crystal & functional & remark & valence offset (film less substrate) [eV] & conduction offset (film less substrate) [eV] \\
\hline
MgRh₂O₄ (110)/ZnTe (110) stack & r2SCAN+rVV10 with HSE06 band edges & - & -0.752 & 0.331 \\
AgBr (100)/ScN (100) stack & r2SCAN+rVV10 with HSE06 band edges & - & -0.697 & 0.323 \\
CrI₃ (0001)/MoSe₂ (0001) stack & r2SCAN+rVV10 with HSE06 band edges & - & -0.508 & -0.431 \\
F-43m GaAs(100) on Fm-3m CaS(100) & r2SCAN+rVV10 with HSE06 band edges & - & 1.98 & -0.114 \\
HfO₂ (001) [Pbca]/In₂O₃ (100) stack & r2SCAN+rVV10 with HSE06 band edges & - & -0.943 & 2.46 \\
KSmS₂ (10-14)/ZnSe (110) stack & r2SCAN+rVV10 with HSE06 band edges & 4f levels left out & -0.235 & 0.515 \\
RbTmS₂ (0001)/trigonal La₂O₃ (0001) stack & r2SCAN+rVV10 with HSE06 band edges & 4f levels left out & 4.14 & 2.04 \\
P-4m2 HgCdTe2(100) [zincblende (110)] on P2/c MgWO4(11-1), fit 4 & r2SCAN+rVV10 with HSE06 band edges & - & 3.73 & -0.649 \\
NaAlF₄ (010)/MgI₂ (0001) stack & r2SCAN+rVV10 with HSE06 band edges & - & -3.20 & 1.96 \\
ZrSiO₄ (110)/Ba₂SnO₄ (001) stack & r2SCAN+rVV10 with HSE06 band edges & - & -1.47 & 0.598 \\
SnSe (010) [Cmcm]/monoclinic Ga₂O₃ (100) stack & r2SCAN+rVV10 with HSE06 band edges & - & 3.09 & -0.590 \\
CaI₂ (0001)/AlSb (111)B stack & r2SCAN+rVV10 with HSE06 band edges & - & -1.33 & 1.40 \\